Computed values

[r2SCAN+rVV10] otherwise clean Ge(001)-2×1, reaction BCl* → B* + Cl* (decomposition of an adsorbed fragment; the group's Cl moves to a surface Ge atom that is bonded to its site) bridging neighbouring atoms of two dimers in one row (Ge and Ge), 2.56 nm² cell (remark: the reference surface relaxed to a lower form; the surface rearranged as it relaxed): TS distance between the Cl and Ge atoms that become bonded = 2.38 angstrom, TS bond length of the B–Cl bond that is cleaved = 2.39 angstrom, lower-bound estimate of the transition structure's imaginary frequency = 241 1/cm